DFT results

## SrLaMnWO₆ [I-4, no. 82]
HSE06 results
maximum absolute local magnetic moment on Mn (atomic-sphere integration): 4.14 μ_B
maximum absolute local magnetic moment on W (atomic-sphere integration): 0.39 μ_B

## BaIr2O6 [R3]
HSE06 results
maximum absolute local magnetic moment on Ir (atomic-sphere integration): 0.77 μ_B
maximum absolute local magnetic moment on O (atomic-sphere integration): 0.20 μ_B

## Ba2FeGe2O7 [P-421m]
HSE06 results
maximum absolute local magnetic moment on Fe (atomic-sphere integration): 3.36 μ_B

## CsMnInCl₄ [P2₁/m, no. 11]
HSE06 results
maximum absolute local magnetic moment on Mn (atomic-sphere integration): 4.30 μ_B